IrRuO$_{4}$ (space group #65), 1/1 superlattice by PBEsol => average volume per atom 10.4 Å³/atom
In$_{2}$HfCl$_{2}$Br$_{4}$ (space group #12) by r²SCAN => average volume per atom 31.4 Å³/atom
Fe$_{2}$Pt$_{3}$Mn (space group #12) by r²SCAN (remark: not the ground state) => average volume per atom 14.3 Å³/atom
Y$_{3}$RuZn$_{2}$ (space group #123) by PBEsol => average volume per atom 20.9 Å³/atom
In$_{4}$Ga$_{2}$As$_{3}$Sb$_{3}$ (space group #156), -0.5% [1$\bar{1}$00] uniaxial strain by HISS => average volume per atom 29.2 Å³/atom
In$_{2}$BP$_{3}$ (space group #119), (001) plane strained biaxially by -3.6% by PBEsol => average volume per atom 19.2 Å³/atom
Rh5Zn (space group P4/mmm) by r²SCAN => average volume per atom 13.6 Å³/atom
TaTi$_{4}$VC$_{3}$ (space group #156) by PET-OMat-S (machine-learned potential) => average volume per atom 13.0 Å³/atom
Al$_{5}$P$_{2}$As$_{3}$ (space group #8), at 6 gigapascals by MACE-MPA-0 (machine-learned potential) => average volume per atom 20.9 Å³/atom
V$_{2}$Ru$_{3}$In (space group #123) by SG4 => average volume per atom 14.2 Å³/atom
La$_{2}$Pt$_{4}$ZnAg$_{3}$ (space group #21), (100) plane strained biaxially by -2% by r²SCAN+SOC => average volume per atom 20.1 Å³/atom
Cr$_{2}$TiNbHf$_{2}$N$_{6}$ (space group #5) by PBEsol => average volume per atom 10.1 Å³/atom